DFT results

Compound, Symmetry, System, Functional, Remark, Effective mass of electrons [m_e]
GaAl3N4, P3m1, -, DFT (PBE), -, 0.27
CaCu2O4, I41/a, -, BLYP+D3, -, 2.89
ferroelectric orthorhombic HfO₂, -, "+1.5% biaxial strain in the (001) plane, other dimensions held", DFT (PBE), -, 1.94
Ga₅AlAs₆, "R3, no. 146", -, DFT (PBEsol), -, 0.05
SnSi₅, "P3m1, no. 156", -, r2SCAN meta-GGA, doubtful: the gap is so narrow that the bands may be inverted, 0.28
Sc₃InGa₂N₆, "Cm, no. 8", "+1.5% biaxial strain in the (001) plane, other dimensions held", DFT (PBEsol), -, 0.47
Li2TiGeO5, P4/nmm, at 15 GPa, mBJ, -, 1.57
ordered Ga₀.₇₅Al₀.₂₅As, "I4̄2m, no. 121", -, rev-vdW-DF2, -, 0.04
ordered CdS₀.₅Se₀.₅, "Cm, no. 8", -, DFT (PBEsol), -, 0.08
GeBiSb3Te7, P3m1, -, r2SCAN+rVV10, -, 0.15
Pb₂O₃, "P2₁/c, no. 14", -, mBJ, doubtful, 1.87
VF2, P42/mnm, +0.5% biaxial strain in the (001) plane, PBE+U, -, 0.53